2H-Ag, (0001) in-plane biaxial strain of +3% by GFN1-xTB (tight binding) (remark: without LO-TO splitting) → maximum zone-center phonon frequency (no LO-TO splitting) 173 cm⁻¹
hexagonal AlN (space group P63/mmc) by DFT-LDA → electron band mass 0.30 mₑ